formula  symmetry  system  functional  remark  highest Γ-point phonon frequency [1/cm]
CdCuGaS3  #8  +1.5% isotropic strain within the (001) plane  r2SCAN meta-GGA  without LO-TO splitting  369
CoSe2Ti6  #189  -  GGA-PBEsol  without LO-TO splitting  319
AuCoPSr2  #123  -  GGA-PBEsol  without LO-TO splitting  632
Br2I3InK4  #12  uniaxially strained by +3% along [010]  GGA-PBEsol  without LO-TO splitting  126